Calculated properties

At the r2SCAN+rVV10 level, orthorhombic Cs2Co2PtSe4 (#69) shows an electrons per atom (filled shells, Se 4p) of 4.7 and a band centre from the valence band top (filled shells, Se 4p) of -3.56 eV.

At the r2SCAN level, tetragonal YAu2Ga2 (#139) shows an electrons per atom (filled shells, Ga 4p) of 2.6 and a band centre from the Fermi level (filled shells, Ga 4p) of -3.37 eV.

According to r2SCAN, normal spinel Mg2SnO4 has an electrons per atom (filled shells, Sn 5s) of 0.7, a band centre from the valence band top (filled shells, Sn 5s) of -5.77 eV, an electrons per atom (filled shells, Sn 5p) of 1.0, a band centre from the valence band top (filled shells, Sn 5p) of -3.15 eV, an electrons per atom (filled shells, O 2p) of 5.3 and a band centre from the valence band top (filled shells, O 2p) of -1.74 eV.

At the r2SCAN level, rhombohedral CsUO2(NO3)3 (#167) shows an electrons per atom (filled shells, N 2p) of 1.8, a band centre from the valence band top (filled shells, N 2p) of -7.21 eV, an electrons per atom (filled shells, O 2p) of 4.4 and a band centre from the valence band top (filled shells, O 2p) of -2.41 eV.